formula, space group, theory, shear modulus [GPa], Young's modulus [GPa]
Au4In3Sn2Sb, P3m1, DFT-PBEsol, 16, 45